Computed values

crystal & symmetry & case & functional & remark & calculated VBM–CBM gap [eV] & measured \\
\hline
kieserite (MgH2SO5) & - & - & HSE03 & - & 7.36 & - \\
ordered AlAs0.5Sb0.5 & No. 160 & +1.5% biaxial strain in the (0001) plane & GW (G0W0@PBE) & doubtful: the k-mesh, or the interpolation on it, may be too coarse & 1.02 & - \\
YScBN3 & No. 44 & - & DFT-LDA & - & 0.83 & - \\
Cs2NiO2 & No. 139 & - & DFT (PBE) & - & 1.28 & - \\
disilver telluride & No. 216 & at 2 GPa & PBE+D3(BJ) & - & 0.00 & Ag2Te (P21/c) at ambient pressure: band gap = 0.06 eV \\
zinc-blende SiGe & F-43m & at 4 GPa & HSE06 hybrid DFT & - & 1.01 & Si0.5Ge0.5 (alloy, amorphous): optical gap = 1.45 eV (film, hydrogenated a-Si,Ge:H, about 50 at.% Ge, glow discharge, Tauc plot) \\
MoNbN2 & No. 187 & +1.6% uniaxial strain along [0001] & r2SCAN meta-GGA & - & 0.00 & - \\
HfNbC2 & R-3m & - & DFT (PBE) & - & 0.00 & - \\
Na2CuCl3 & No. 164 & - & DFT (PBEsol) & - & 1.65 & - \\
ordered Bi2Se0.75Te0.25 & No. 156 & - & LDA (VWN) & - & 0.00 & - \\
ordered Hf0.75Zr0.25O2 & No. 38 & +1.6% biaxial strain in the (100) plane, other dimensions held & DFT (PBEsol) & - & 4.37 & - \\
Ruddlesden–Popper Sr3Ti2O7 & - & +2% biaxial strain in the (001) plane & AM05 & - & 1.73 & unstrained Sr3Ti2O7 (layered perovskite, I4/mmm): band gap = 3.2 eV \\
L10 iron palladium & No. 123 & - & RPBE & - & 0.00 & - \\
ordered WSe1.75Te0.25 & No. 156 & - & HSE06@PBE & - & 1.10 & - \\
CdZnV2S7 & No. 5 & - & HSEsol & - & 1.23 & - \\
ordered Sc0.6Ga0.2Al0.2N & No. 8 & on the lattice of In3GaAlN5 & DFT (PBEsol) & - & 1.26 & - \\